First-principles data

HSE06 on r²SCAN geometries predicts that an O atom (bonded to 2 In, 1 Ga and 1 Zn; 3.69 Å from the defect) at an O vacancy (charge 0; the missing O was bonded to 2 In and 1 Ga; nearest metals In at 1.4 Å, Ga at 1.7 Å, In at 2.2 Å, Ga at 3.7 Å and Ga at 3.7 Å) in non-crystalline InGaZnO4 (remark: such values missed their lab check; a learned potential made the glass) has a nuclear quadrupole coupling constant C_Q of ¹⁷O of 2.96 MHz.
r²SCAN with semicore states predicts that an O atom (bonded to 1 In and 2 Ga at 1.84 to 2.32 Å) in amorphous In-Ga oxide (In:Ga = 1:1) (defect-free, quenched sample 3) (remark: such values missed their lab check; a learned potential made the glass) has a nuclear quadrupole coupling constant C_Q of ¹⁷O of 5.31 MHz.
LAK on r²SCAN geometries predicts that an O atom (bonded to 3 Ga at 1.78 to 1.93 Å) in non-crystalline Ga2O3 (pristine, quenched model 2) (remark: such values missed their lab check; a learned potential made the glass) has a nuclear quadrupole coupling constant C_Q of ¹⁷O of 4.87 MHz.